Within HSE06, Cd vacancy in Cd2B2O5 (P-1) (site 2i at 0.23 0.35 0.09) is found to have an E(−2/0) - E_VBM of 1.37 eV and an E_CBM - E(−2/0) of 2.99 eV. A substitutional Ti impurity at the Nb site in N3NbSr2 (C2/c) was studied in r2SCAN with HSE06 band edges, where its E(+2/+3) - E_VBM equals 0.42 eV and its E_CBM - E(+2/+3) equals 2.94 eV.